First-principles data

Within DFT (LDA), Sr2RhO4 (I4/mmm) is found to have a DOS near E_F (about ±0.2 eV) of 0.696 states/eV per atom, a largest on-site spin moment of 0.000 μB and a spin polarization near the Fermi level of -6.01 %.
Within PBE+D3(BJ), NbPt₃S₄Se₄ (P3m1) is found to have a heat of formation of -0.2 eV atom⁻¹.
Within TPSS, CoGeNiSi (Pmn2₁) is found to have a DOS near E_F (about ±0.2 eV) of 0.332 states/eV per atom.
ordered In₀.₅Ga₀.₅Sb (P3m1) (-1% (10-10) biaxial strain) was studied in DFT-PBEsol, where its E_strained − E_unstrained equals 1.961 meV/atom and its direction-averaged in-plane stress σ_ip (positive for tension) equals -0.966 GPa.
Ge₂N₄Si (I-42d) (under biaxial strain of -3.6% in the (001) plane, other dimensions fixed) was studied in PET-OMat-S (machine-learned potential), where its E_strained − E_unstrained equals 42.92 meV/atom and its direction-averaged in-plane stress σ_ip (positive for tension) equals -18.30 GPa.
La2Cu2ZnSn (Pc) was studied in PET-OMat-S (machine-learned potential), where its volume equals 23 Å3/atom.
Within DFT (r2SCAN), Cu₂GaO₄Sc (P-3m1) (at 3 gigapascals) is found to have a m_e* of 0.50 m_e.
Within rVV10, Ge₂HfO₅Zn (P3m1) (remark: doubtful) is found to have a unit cell dimension c of 14.97 Å.